Computed values

HSE predicts that K₂PbF₂Cl₂ (I4/mmm) has a crystallographic density D_x of 3.427 g/cm³, an average nearest-neighbor distance of 2.746 angstrom, a cell parameter a of 4.766 angstrom, a lattice parameter c of 16.82 angstrom and a mean bond length between the K site and its 9 nearest neighbours of 3.360 angstrom.